Computed values

* CaBiTi(PO4)3 (R3c): r2SCAN slope of E_g versus pressure 47.4 meV/GPa, calculated volume deformation potential of the band gap a_V -4.57 eV, calculated derivative of the smallest direct gap with respect to ln V -4.45 eV, bulk modulus (K) 96.4 GPa
* ZrAuF6 (P-1): r2SCAN+rVV10 slope of E_g versus pressure 1.4 meV/GPa, calculated volume deformation potential of the band gap a_V -0.04 eV, calculated derivative of the smallest direct gap with respect to ln V 0.04 eV, logarithmic derivative of the magnetic moment with respect to volume 0.02, bulk modulus (K) 29.4 GPa
* SnCrF4 (C2/c): r2SCAN+U slope of E_g versus pressure 78.9 meV/GPa, calculated volume deformation potential of the band gap a_V -2.37 eV, calculated derivative of the smallest direct gap with respect to ln V -2.36 eV, logarithmic derivative of the magnetic moment with respect to volume 0.01, bulk modulus (K) 30.0 GPa
* RbSm2CuSe4 (Cmcm): r2SCAN+rVV10 (remark: 4f levels left out) slope of E_g versus pressure -41.5 meV/GPa, calculated volume deformation potential of the band gap a_V 2.07 eV, calculated derivative of the smallest direct gap with respect to ln V 1.40 eV, bulk modulus (K) 50.0 GPa
* Na4Ge2Se5 (P-1): r2SCAN+rVV10 slope of E_g versus pressure 73.3 meV/GPa, calculated volume deformation potential of the band gap a_V -1.99 eV, calculated derivative of the smallest direct gap with respect to ln V -1.61 eV, bulk modulus (K) 27.2 GPa
* SrAg2C2O6 (P-3): r2SCAN+rVV10 slope of E_g versus pressure 60.2 meV/GPa, calculated volume deformation potential of the band gap a_V -2.42 eV, calculated derivative of the smallest direct gap with respect to ln V -2.59 eV, bulk modulus (K) 40.2 GPa
* CrCuP2S6 (P21/c): r2SCAN+rVV10 slope of E_g versus pressure 34.3 meV/GPa, calculated volume deformation potential of the band gap a_V -1.02 eV, calculated derivative of the smallest direct gap with respect to ln V -0.89 eV, logarithmic derivative of the magnetic moment with respect to volume 0.17, bulk modulus (K) 29.8 GPa
* Sr2BO3Br (P-3m1): r2SCAN slope of E_g versus pressure 12.3 meV/GPa, calculated volume deformation potential of the band gap a_V -0.63 eV, calculated derivative of the smallest direct gap with respect to ln V -0.63 eV, bulk modulus (K) 50.7 GPa
* C4H6FO6Tb (C2/m): r2SCAN+rVV10 (remark: 4f levels left out) slope of E_g versus pressure -96.0 meV/GPa, calculated volume deformation potential of the band gap a_V 2.64 eV, calculated derivative of the smallest direct gap with respect to ln V 1.18 eV, bulk modulus (K) 27.5 GPa
* SbF3 (Pnma): r2SCAN+rVV10 slope of E_g versus pressure -17.8 meV/GPa, calculated volume deformation potential of the band gap a_V 0.37 eV, calculated derivative of the smallest direct gap with respect to ln V 0.33 eV, bulk modulus (K) 20.5 GPa
* TiLu2O5 (C2/c): r2SCAN slope of E_g versus pressure 12.5 meV/GPa, calculated volume deformation potential of the band gap a_V -2.00 eV, calculated derivative of the smallest direct gap with respect to ln V -2.51 eV, bulk modulus (K) 160 GPa
* Mg4P6N12Se (I-43m): r2SCAN slope of E_g versus pressure 51.6 meV/GPa, calculated volume deformation potential of the band gap a_V -7.88 eV, calculated derivative of the smallest direct gap with respect to ln V -7.91 eV, bulk modulus (K) 153 GPa
* RhNiBiO6 (P42nm): r2SCAN+U slope of E_g versus pressure -19.3 meV/GPa, calculated volume deformation potential of the band gap a_V 3.29 eV, calculated derivative of the smallest direct gap with respect to ln V 1.24 eV, logarithmic derivative of the magnetic moment with respect to volume 0.57, bulk modulus (K) 171 GPa
* WNa2O2F4 (Pbcn): r2SCAN slope of E_g versus pressure 11.7 meV/GPa, calculated volume deformation potential of the band gap a_V -0.48 eV, calculated derivative of the smallest direct gap with respect to ln V -0.65 eV, bulk modulus (K) 40.7 GPa
* AsOF (Cc): r2SCAN+rVV10 slope of E_g versus pressure -39.4 meV/GPa, calculated volume deformation potential of the band gap a_V 0.61 eV, calculated derivative of the smallest direct gap with respect to ln V 0.76 eV, bulk modulus (K) 15.5 GPa
* Ta2CuLaO7Cl (P4/mmm): r2SCAN slope of E_g versus pressure 4.2 meV/GPa, calculated volume deformation potential of the band gap a_V -0.68 eV, calculated derivative of the smallest direct gap with respect to ln V -1.55 eV, logarithmic derivative of the magnetic moment with respect to volume 0.26, bulk modulus (K) 161 GPa